When SnP (I4mm) is calculated with SCAN, the near-Fermi-level density of states (DOS, window half-width ≈ 0.2 eV) is 0.236 states/eV per atom and the Fermi-surface average of vF is 14.11 10⁵ m/s.